GeSi₅ (P3m1), (0001) in-plane biaxial strain of +1%
functional: GGA-PBE
strain along the (0001) plane normal: -0.287 %

silver zinc tin sulfide (I-42m), biaxially strained by +2.4% in the (100) plane, cell otherwise fixed
functional: GGA-PBEsol
energy relative to the unstrained structure: 10.37 meV atom⁻¹
average in-plane stress (σxx + σyy)/2 (tensile > 0): 3.056 GPa

Al2NiAg (R3m)
functional: r²SCAN
remark: doubtful: it includes the strain energy of another functional's geometry
E_form: -0.05 eV/atom

alpha-NaVO3 (C2/c), +2% biaxial strain in the (001) plane, other dimensions held
functional: GGA-PBE
mean nearest-neighbor separation: 1.841 angstrom
minimum distance from Na to its nearest neighbors: 2.403 angstrom
maximum first-shell Na–neighbour separation r_max: 2.760 angstrom

SrZrFe₄ (F-43m), at 12 gigapascals
functional: MACE-MPA-0 (machine-learned potential)
average volume per atom: 14.7 Å³ per atom

Ta₂V₃CN₄ (Cm)
functional: PBE+rVV10L
mean density of states in a window of roughly ±0.2 eV centred on EF: 0.455 states/eV per atom

Ta₂NbCN₂ (Cm), Cm atomic arrangement with 44% mixed pairs
functional: PET-OMat-S (machine-learned potential)
E_form: -0.86 eV/atom

hcp tin (P6₃/mmc), at 4.5 gigapascals
functional: GGA-PBE
mean density of states in a window of roughly ±0.2 eV centred on EF: 0.490 states/eV per atom